| Crystal | Space group | System | Method | Workfunction [eV] |
|---|---|---|---|---|
| SrCo2Ga2 | P4/nmm | (100) surface, 8.3 Å film | optB88-vdW | 3.31 |
| hexagonal SrCuGe | #187 | (11-20) surface, 12.5 Å thin film | WC | 3.47 |
| tetragonal Ca₂Mg₅Y | #139 | (100) surface, 8.0 Å thin film | r²SCAN+D3(BJ)-ATM | 3.41 |
| tetragonal Ba₄Mg₅Y | #123 | (110) surface, 5.8 Å thin film | PBEsol | 2.58 |
| tetragonal La₅Se₄S | #139 | (100) surface, 6.3 Å thin film | r2SCAN | 2.29 |
| tetragonal WPtAu | #129 | (101) surface, 8.1 Å thin film | HSE06 | 5.10 |
| orthorhombic TaWO₄ | #31 | (100) surface, 6.9 Å thin film | r2SCAN | 3.58 |
| orthorhombic ZrTiSi₂ | #31 | (100) surface, 5.6 Å thin film | PBEsol | 3.94 |